First-principles data

According to DFT (r2SCAN), CsP2 [P21/m] has a net moment of 0.00 μB per atom.